First-principles data

Si: silicon with 3 O added and 1 Si removed, structure dd0155 by PBEsol → energy from the start 1.08 eV